First-principles data

Task: estimate the DFT (LDA) result for a neutral K-on-Rb antisite in rhombohedral KRbSn₂O₃ (R-3m, rhombohedral) (28 atoms/cell).
Answer: average nearest-neighbor outward relaxation at the defect site -0.074 Å and largest displacement magnitude among host-lattice atoms 0.083 Å

Q: What does DFT-PBEsol give for hexagonal SrZn<sub>2</sub>Cu<sub>3</sub> (No. 191)?
A: The mass per unit volume is 6.962 g/cm3, the average nearest-neighbor distance is 2.610 Å, the a-axis length is 5.307 Å, the c-axis lattice parameter is 3.999 Å, the average distance from Cu to its 6 nearest neighbors is 2.564 Å and the average distance from Zn to its 6 nearest neighbors is 2.519 Å.

Q: What does rVV10 give for a (110)-oriented orthorhombic Co<sub>2</sub>Cu<sub>2</sub>Al surface (No. 44) (6.2 Å film)?
A: The magnetization M is 0.54 μB per atom.

As measured, Si (Fd-3m) has a vacancy formation energy of 3.6 eV (error 0.5 eV).
Q: What does DFT-PBE give for neutral V<sub>Si</sub> in Si-III (32-atom cell, from the pure elements)?
A: The formation energy is 1.89 eV.

Q: What does PBE+D3(BJ) give for orthorhombic CeLaTe<sub>6</sub> (No. 38)?
A: The atomic volume is 30.5 Å^3/atom.

When bulk InS (β, orthorhombic) is measured, the smallest direct gap is 2.58 eV.
Q: What does DFT (LDA) give for a sheet of InS (P63/mmc) (2 layers)?
A: The calculated lowest direct band-gap energy E<sub>dir</sub> is 1.254 eV.

Q: What does DFT-PBEsol give for a neutral Co vacancy in TaNbCo4 (F-43m) (24-atom cell) (remark: doubtful)?
A: The total spin moment m<sub>s</sub> of the cell is 0.009 Bohr magnetons and the maximum atom-resolved spin moment is 0.014 Bohr magnetons.

Task: estimate the DFT-PBEsol result for trigonal TiWC (No. 156).
Answer: D(E) averaged from about 0.2 eV below to about 0.2 eV above E<sub>F</sub> 0.335 states/eV per atom and mean carrier speed at the Fermi energy 2.220 10⁵ m/s